Calculated properties

According to ωB97M-V//ωB97X-D3(BJ), the gas-phase dissociation InMe2⁻ → InMe⁻ + CH3 (remark: not checked against measurements) has a dissociation energy D_0 of 2.24 eV.

According to ωB97M-V//ωB97X-D3(BJ), the gas-phase dissociation SiCp⁻ (rearranged) → Si + Cp⁻ (remark: not checked against measurements; a ground state's spin is unsure) has a dissociation energy D_0 of 1.97 eV.

According to ωB97M-V//ωB97X-D3(BJ), the gas-phase dissociation Ga(acac)⁻ → Ga + acac⁻ (acac: acetylacetonato) (remark: not checked against measurements) has a dissociation energy D_0 of 1.75 eV.

At the ωB97M-V//ωB97X-D3(BJ) level, the gas-phase dissociation Te(SMe)2⁺ → Te(SMe)⁺ + SMe (remark: not checked against measurements; a ground state's spin is unsure) shows a dissociation energy D_0 of 2.40 eV.

At the ωB97M-V//ωB97X-D3(BJ) level, the gas-phase dissociation Hf(NH2)(NMe2)⁻ → Hf(NMe2) + NH2⁻ (remark: not checked against measurements; more diffuse functions might bind the anion more) shows a dissociation energy D_0 of 3.75 eV.

At the ωB97M-V//ωB97X-D3(BJ) level, the gas-phase dissociation NHiPr⁺ (rearranged) → MeCH=NH + CH3⁺ (parent molecule: isopropylaminyl radical) (remark: not checked against measurements) shows a dissociation energy D_0 of 5.67 eV.

According to ωB97M-V//ωB97X-D3(BJ), the gas-phase dissociation Si(SiH3)F3⁺ → SiF3 + SiH3⁺ (remark: not checked against measurements) has a dissociation energy D_0 of 0.97 eV.

According to ωB97M-V//ωB97X-D3(BJ), the dissociation of gas-phase Si(CF$_{3}$)⁻ into Si and CF$_{3}$⁻ (remark: not checked against measurements) has a dissociation energy D_0 of 2.86 eV.

At the ωB97M-V//ωB97X-D3(BJ) level, the gas-phase dissociation (SiMe2OMe)2O⁺ (rearranged) → (CH3)2SiOSi(CH3)2OCH3⁺ (rearranged) + OCH3 (parent molecule: 1,3-dimethoxytetramethyldisiloxane) (remark: not checked against measurements) shows a dissociation energy D_0 of 1.37 eV.

At the ωB97M-V//ωB97X-D3(BJ) level, the gas-phase dissociation SH(NMe2)⁺ → S(NMe2) + H⁺ (remark: not checked against measurements) shows a dissociation energy D_0 of 8.59 eV.

At the ωB97M-V//ωB97X-D3(BJ) level, the gas-phase dissociation TeCl(NHMe)⁺ → TeCl + NHMe⁺ (rearranged) (remark: not checked against measurements) shows a dissociation energy D_0 of -0.05 eV.

According to ωB97M-V//ωB97X-D3(BJ), the gas-phase dissociation MoPhF5⁺ (rearranged) → MoF5 + Ph⁺ (remark: not checked against measurements) has a dissociation energy D_0 of 1.51 eV.

At the ωB97M-V//ωB97X-D3(BJ) level, the gas-phase dissociation Ga(NMe3)⁺ → Ga + NMe3⁺ (remark: not checked against measurements) shows a dissociation energy D_0 of 3.50 eV.

According to ωB97M-V//ωB97X-D3(BJ), the gas-phase dissociation B(OEt)⁻ (in loosely held pieces) → B + OEt⁻ (remark: not checked against measurements) has a dissociation energy D_0 of 5.53 eV.

At the ωB97M-V//ωB97X-D3(BJ) level, the gas-phase dissociation MgH(NMe2)⁻ → Mg(NMe2)⁻ + H (remark: not checked against measurements) shows a dissociation energy D_0 of 2.00 eV.

At the ωB97M-V//ωB97X-D3(BJ) level, the gas-phase dissociation AuMe(CNMe)⁻ → AuMe + CNMe⁻ (as loosely held pieces) (CNMe: methyl isocyanide) (remark: not checked against measurements) shows a dissociation energy D_0 of 2.10 eV.

At the ωB97M-V//ωB97X-D3(BJ) level, the gas-phase dissociation SnCl3(NEt2)⁻ → SnCl3 + NEt2⁻ (remark: not checked against measurements) shows a dissociation energy D_0 of 3.76 eV.

According to ωB97M-V//ωB97X-D3(BJ), the gas-phase dissociation GaCl2(SMe)⁻ → GaCl2 + SMe⁻ (remark: not checked against measurements) has a dissociation energy D_0 of 2.93 eV.

According to ωB97M-V//ωB97X-D3(BJ), the gas-phase dissociation Al(MeCp)Me2⁻ (rearranged) → Al(MeCp)Me⁻ (rearranged) + CH3 (remark: not checked against measurements; the ion is at best metastable) has a dissociation energy D_0 of 2.12 eV.

According to ωB97M-V//ωB97X-D3(BJ), the gas-phase dissociation Ru(EtCp)Me⁻ → RuMe + EtCp⁻ (remark: not checked against measurements; a ground state's spin is unsure) has a dissociation energy D_0 of 2.61 eV.

At the ωB97M-V//ωB97X-D3(BJ) level, the dissociation of gas-phase Sr(OH)⁻ into Sr and OH⁻ (remark: not checked against measurements) shows a dissociation energy D_0 of 3.01 eV.

According to ωB97M-V//ωB97X-D3(BJ), the gas-phase dissociation SiOBr2⁺ → SiOBr + Br⁺ (remark: not checked against measurements) has a dissociation energy D_0 of 4.87 eV.

According to ωB97M-V//ωB97X-D3(BJ), the gas-phase dissociation MoO2(NMe2)⁺ → MoO(NMe2)⁺ + O (remark: not checked against measurements; unsure, as CCSD(T) disagrees) has a dissociation energy D_0 of 5.53 eV.

At the ωB97M-V//ωB97X-D3(BJ) level, the gas-phase dissociation BCl2(dmp)⁺ → BCl(dmp)⁺ + Cl (dmp: 3-dimethylaminopropyl) (remark: not checked against measurements) shows a dissociation energy D_0 of 0.86 eV.

According to ωB97M-V//ωB97X-D3(BJ), the gas-phase dissociation In(O2CH)3⁺ (rearranged) → In(O2CH)2⁺ + O2CH (remark: not checked against measurements) has a dissociation energy D_0 of 1.36 eV.

At the ωB97M-V//ωB97X-D3(BJ) level, the gas-phase dissociation SiEt(NMe2)2⁻ → SiEt(NMe2) + NMe2⁻ (remark: not checked against measurements) shows a dissociation energy D_0 of 2.73 eV.

According to ωB97M-V//ωB97X-D3(BJ), the gas-phase dissociation Ge(allyl)Cl3⁻ → GeCl3 + allyl⁻ (remark: not checked against measurements) has a dissociation energy D_0 of 3.55 eV.

At the ωB97M-V//ωB97X-D3(BJ) level, the gas-phase dissociation BH(NMe2)⁺ → B(NMe2) + H⁺ (remark: not checked against measurements) shows a dissociation energy D_0 of 10.07 eV.

According to ωB97M-V//ωB97X-D3(BJ), the dissociation of ZrOCl$_{2}$⁻ into ZrOCl and Cl⁻ in the gas phase (remark: not checked against measurements) has a dissociation energy D_0 of 3.55 eV.

According to ωB97M-V//ωB97X-D3(BJ), the reaction BrCN⁺(g) → CN⁺(g) + Br(g) (parent molecule: cyanogen bromide) (remark: not checked against measurements) has a dissociation energy D_0 of 6.14 eV.

At the ωB97M-V//ωB97X-D3(BJ) level, the gas-phase dissociation ZnI2⁺ → ZnI⁺ + I (remark: not checked against measurements) shows a dissociation energy D_0 of 1.77 eV.

At the ωB97M-V//ωB97X-D3(BJ) level, the gas-phase dissociation InMe2(NSi2H6)⁻ → InMe2⁻ + NSi2H6 (remark: not checked against measurements) shows a dissociation energy D_0 of 3.32 eV.